Simulation summary

At the r²SCAN+rVV10 level, As3 Cu2 Pt1 Sr3 in P-62m, no. 189 shows an incompressibility of 72 GPa.